Computed values

Within r2SCAN on HSE06 geometries, bismuth incorporated on the silicon sublattice (Bi_Si) in α-quartz silicon dioxide (charge 0, spin 1/2, about C1 symmetry, nucleus: Bi with 4 O at 2.02 to 2.11 Å, part of the defect, 2.11 Å from the atom with the most spin) is found to have a net spin on the atom (in its Voronoi cell) of 0.223 electrons. The tantalum interstitial (Ta_i) in monoclinic zirconium oxide (in the lowest form on its migration path) was studied in PBEsol (remark: a rival form or path lies close; not checked against measurements), where its relaxation volume (charge +2, Fermi level at the valence band top) equals 15.3 Å³ and its relaxation volume (charge +2, Fermi level at the conduction band bottom) equals 17.2 Å³. one Br atom on free-standing monolayer 1H-WSe2 with two Se vacancies, one in each face and as close as they can be was studied in transition-state theory on RPBE-D3(0) on r2SCAN+rVV10 geometries (remark: not checked against measurements; bonds of the sheet break open; new bonds form within the sheet; an electronic state is unsure; the atom probably desorbs more easily than it passes; rough, by a factor of ten or more; no tunnelling), where its log10 of the rate of crossing the barrier through the sheet in s⁻¹ (from where it lands, 25 °C) equals -43.5 and its log10 of the rate of crossing the barrier through the sheet in s⁻¹ (from where it lands, 400 °C) equals -12.3. Within harmonic transition-state theory on optB88-vdW//rev-vdW-DF2, the splitting of surface-bound SiH3N(CH3)2 into adsorbed SiH2N(CH3)2 and one hydrogen adatom on the silicon-terminated (112) face of tetragonal MoSi2 precovered with 6.5 bromine atoms per square nanometer (1.24 nm² cell) (remark: the same calculation in rev-vdW-DF2 missed its lab check on clean surfaces' barriers; the layer has a lower arrangement that the search missed; the surface itself rearranges; may be too fast, as any rise to the separated fragments isn't counted) is found to have a log10 of the reaction probability per collision from the gas (300 °C, if the layer doesn't block it) of -9.4. Within rev-vdW-DF2, the reaction MoO2(acac)2* → MoO2(acac)* + acac* on Mo(321) precovered with 5.4 Al per nm² (1.67 nm² cell, acac: acetylacetonate) (remark: this method missed its lab check on clean surfaces' barriers; the barrier may be too high, as the path starts above the reactants' lowest state) is found to have an activation barrier from the adsorbed reactant of 1.03 eV and an energy of the transition state relative to the gas-phase reactant of -5.05 eV. Within r2SCAN+rVV10//rev-vdW-DF2, the reaction of adsorbed WO2Cl2 with adsorbed Si(CH3)3 to form adsorbed WO2Cl and SiCl(CH3)3 on W(110) (remark: the same calculation in rev-vdW-DF2 missed its lab check; a pose with a barely broken bond is lower; an earlier saddle may be higher) is found to have an activation barrier from the separately adsorbed reactants of 1.95 eV. Within a mean-field microkinetic model on optB88-vdW//rev-vdW-DF2 (worse than guessing on published processes), the Ir(MeCp)(cod)/purge/HCOOH/purge thermal ALD cycle for Ir growth on Ir(100) (doses: 10 Pa for 2 s then 100 Pa for 10 s, with 5 s purges, cod: 1,5-cyclooctadiene) (remark: this model missed its lab check; the model has no sink for the precursor's carbon, so any that stays limits growth; self-limited growth, with solid C favoured) is found to have a net Ir growth per cycle (300 °C) of 0.32 atoms/nm² and a net Ir growth per cycle (400 °C) of 1.3 atoms/nm². the reaction Ru(chd)(CO)3* + O* → Ru(CO)3* + cyclo[CH(O)CH2CH2CHCHCH]* on Ru(0001) (chd: 1,3-cyclohexadiene) was studied in harmonic transition-state theory on r2SCAN+rVV10//rev-vdW-DF2 (remark: the same calculation in rev-vdW-DF2 missed its lab check on barriers; a ligand is bound by another atom than usual; only an estimate, as no saddle converged), where its log10 of the backward rate constant in s⁻¹ (300 °C, per site at unit coverages) equals -7.7. Within r2SCAN+rVV10, the band of the rock of CH3 bonded to Si (mixed with the Si-C stretch of CH3 bonded to Si; antisymmetric Si-C stretch of CH3 bonded to Si; the 4th highest in wavenumber of 4 such; 2 modes per cell) at the reacting site after the step SiMe3Cl → SiMe3* + Cl* on (0001)-oriented α-Al2O3 with a bare surface (1.4 nm² cell) (remark: other bonds also changed, which the equation doesn't show; the product may have lower forms) is found to have a share of the named motion in the band of 51 %. Within r2SCAN+rVV10, the reaction Si-N + CH3OH → Si-OCH3 + H-N of one molecule with one Si-N bond in a-SiBCN (8 at.% H, Si28B24N54C8H10 supercell) (at one 1.79 Å bond picked as typical, with the attacked Si bonded to 4 N, and the leaving N to 3 Si at angles of 114° and 132° to the bond, before the molecule comes) (remark: the glass is a bond-switching model) is found to have a Bader charge of the attacked Si of 3.10 e and a Bader charge of the leaving N of -2.32 e. Within r2SCAN, interstitial O near the interface of SiO2 on Si0.75Ge0.25(110) strained to Si (9.2 Å into the Si0.75Ge0.25 from interface 2, bonded to 2 Si at charge 0, Fermi level at the VBM of Si0.75Ge0.25, against O2 molecules) (remark: one site in one model; not checked against measurements) is found to have a formation energy (charge 0) of -2.84 eV. Within DD-r2SCAN, O on F's site in CaF2 (space group Fm-3m) (net spin 1 μB at charge 0 and 0 μB at charge -1) (remark: such values missed their lab check) is found to have an effective phonon energy (charge 0, along the 0/-1 configuration coordinate) of 36 meV, a relaxation energy (charge -1, from the geometry of charge 0) of 2.08 eV, a Huang Rhys factor (charge -1, from the geometry of charge 0) of 48, an effective phonon energy (charge -1, along the 0/-1 configuration coordinate) of 39 meV and an emission width at 0 K (electron capture at charge 0) of 0.70 eV.